Calculated properties

At the DFT (r2SCAN) level, AgSnF6 [P-1] (start: r²SCAN) shows a band gap of the r2SCAN starting point for G0W0 of 1.02 eV.